HSE06 hybrid DFT run on beta-Ga₂O₃, iron replacing gallium (Fe_Ga), octahedral Ga site, charge +1, 2 unpaired electrons finished: distance from Fe to each of its 5th through 6th closest O neighbors = 1.98 Å, Fe–O stretching force constant for the 5th to 6th nearest O atoms = 3.5 eV/Å²